cubic Rh (Fm$\bar{3}$m), cleavage along a (111) plane decorated with O interstitials, 4.0 O per nm² or 1 per 4 primitive cells of the plane, neutral cell, cut between atomic planes 2.19 Å apart by RPBE on rescaled r2SCAN geometries (remark: not checked against measurements; may be of another magnetic state) => segregation energy per O atom from the bulk to the relaxed fracture surface (negative for an embrittler) -3.21 eV, relative change in relaxed work of separation with respect to the pure crystal -54.8 %, relaxed work of separation W$_{sep}$ (both surfaces combined) 1.654 J/m²